Computed values

Q: What does r2SCAN give for rock-salt TaC in Fm-3m (-0.5% biaxial strain in the (001) plane)?
A: The ρ0λ within the basal plane is 6.903 10⁻¹⁶ Ω m², the product of resistivity and electron mean free path along the c direction is 6.999 10⁻¹⁶ Ω m², the E_strain is 1.550 meV/atom and the average in-plane stress (tensile positive) is -4.540 GPa.

Q: What does r2SCAN give for TaWMoP3 in P3m1?
A: The ρ0λ within the basal plane is 14.61 10⁻¹⁶ Ω m², the product of resistivity and electron mean free path along the c direction is 10.55 10⁻¹⁶ Ω m², the Poisson's ratio (Hill) is 0.248, the aggregate compressional wave velocity VP is 6.341 km/s, the transverse sound velocity vt of the polycrystalline aggregate is 3.672 km/s and the elastic-constant Debye temperature TD is 493.6 K.

Q: What does r2SCAN give for Ti₂VCN₂ in I4/mmm?
A: The ρ0λ within the basal plane is 6.218 10⁻¹⁶ Ω m², the product of resistivity and electron mean free path along the c direction is 29.57 10⁻¹⁶ Ω m², the Poisson's ratio (Hill) is 0.218, the aggregate compressional wave velocity VP is 10.16 km/s, the transverse sound velocity vt of the polycrystalline aggregate is 6.103 km/s and the elastic-constant Debye temperature TD is 954.6 K.

Q: What does PBE+D3 give for rock-salt LaSb in Fm-3m (-3% biaxial strain in the (001) plane, other dimensions held)?
A: The ρ0λ within the basal plane is 77.99 10⁻¹⁶ Ω m² and the product of resistivity and electron mean free path along the c direction is 84.54 10⁻¹⁶ Ω m².

Q: What does r2SCAN give for Ti₂Ag in I4/mmm?
A: The ρ0λ within the basal plane is 18.10 10⁻¹⁶ Ω m² and the product of resistivity and electron mean free path along the c direction is 10.85 10⁻¹⁶ Ω m².

Task: estimate the r2SCAN result for TaGa3 in I4/mmm (+2.4% biaxial strain in the (001) plane).
Answer: ρ0λ within the basal plane 44.81 10⁻¹⁶ Ω m², product of resistivity and electron mean free path along the c direction 40.50 10⁻¹⁶ Ω m², E_strain 17.65 meV/atom and average in-plane stress (tensile positive) 7.124 GPa

Task: estimate the PBE result for B2 ScAg in Pm-3m (+2% uniaxial strain along [001]).
Answer: ρ0λ within the basal plane 10.91 10⁻¹⁶ Ω m², product of resistivity and electron mean free path along the c direction 10.16 10⁻¹⁶ Ω m², E_strain 0.396 meV/atom and uniaxial stress (tension positive) 0.581 GPa

Q: What does r2SCAN give for WVN₂ in P6̄m2?
A: The ρ0λ within the basal plane is 8.345 10⁻¹⁶ Ω m² and the product of resistivity and electron mean free path along the c direction is 7.128 10⁻¹⁶ Ω m².